NiRhSc₂ (space group P4/mmm) by vdW-DF-cx => density of states within about 0.2 eV of the Fermi energy 0.504 states/eV per atom, mean magnitude of the group velocity on the Fermi surface 4.941 10⁵ m/s
InAgPdBa (space group R3m) by r2SCAN-L => density of states within about 0.2 eV of the Fermi energy 0.573 states/eV per atom, mean magnitude of the group velocity on the Fermi surface 5.582 10⁵ m/s
PtCu₃Mo₄ (space group Fmm2) by DFT-HSE06 => density of states within about 0.2 eV of the Fermi energy 0.502 states/eV per atom
Si3C (space group P3m1), at 5 GPa by SCAN => density of states within about 0.2 eV of the Fermi energy 0.200 states/eV per atom, mean magnitude of the group velocity on the Fermi surface 5.269 10⁵ m/s
gamma-CuTi (space group P4/nmm), (110)-plane biaxial strain: +3%, cell clamped out of plane by r2SCAN-L => density of states within about 0.2 eV of the Fermi energy 0.653 states/eV per atom, mean magnitude of the group velocity on the Fermi surface 3.575 10⁵ m/s, total energy per atom referenced to zero strain 23.36 meV atom⁻¹, average in-plane normal stress (+ tensile, − compressive) 8.480 GPa
Ba2FeAuN (space group P4/mmm) by r2SCAN+rVV10 => density of states within about 0.2 eV of the Fermi energy 0.564 states/eV per atom, electron spin polarization in an energy window around E_F -27.38 %, largest local magnetic moment (spin contribution) 2.570 μ_B
BaAg2PtAu (space group I4mm) by DFT-PBEsol => density of states within about 0.2 eV of the Fermi energy 0.340 states/eV per atom, arithmetic mean of the Voigt and Reuss shear moduli 23.31 GPa, Young's modulus E in the Hill approximation 63.83 GPa, C11 99.16 GPa, C12 57.32 GPa, C13 77.95 GPa
AgRh₂La₂ (space group P2/m), under biaxial strain of -2.4% in the (001) plane by DFT-PBEsol (remark: doubtful: it relaxed to a cell whose proportions differ from the given one's by over 8%) => density of states within about 0.2 eV of the Fermi energy 0.647 states/eV per atom, total energy per atom referenced to zero strain 13.42 meV atom⁻¹, average in-plane normal stress (+ tensile, − compressive) -4.210 GPa
BaPbNb2O6 (space group Fm-3m), at 7.5 GPa by SOGGA => density of states within about 0.2 eV of the Fermi energy 0.283 states/eV per atom
HfTaCu (space group P4/nmm) by MS-PBEl => density of states within about 0.2 eV of the Fermi energy 0.794 states/eV per atom
PbNiZr₂ (space group P2₁/m) by N12 => density of states within about 0.2 eV of the Fermi energy 1.094 states/eV per atom
KSrMg4 (space group F-43m) by SCAN (remark: doubtful) => density of states within about 0.2 eV of the Fermi energy 0.731 states/eV per atom
ZrAgZn4 (space group F-43m) by DFT-r2SCAN => density of states within about 0.2 eV of the Fermi energy 0.636 states/eV per atom
SrNiCuGa (space group R3m) by DFT-r2SCAN => density of states within about 0.2 eV of the Fermi energy 0.508 states/eV per atom, mean magnitude of the group velocity on the Fermi surface 5.766 10⁵ m/s, ħω_p (directional average) 5.566 eV, in-plane Drude plasma frequency 6.535 eV, c-axis Drude plasma frequency 2.744 eV, mean ρ_0 × λ over crystal directions 11.42 10⁻¹⁶ Ω m²
NiRu₂Y₃ (space group P4/mmm), under biaxial strain of +1% in the (110) plane by LAK => density of states within about 0.2 eV of the Fermi energy 0.430 states/eV per atom
MoWC₂ (space group Amm2) by DFT-HSE06 => density of states within about 0.2 eV of the Fermi energy 0.130 states/eV per atom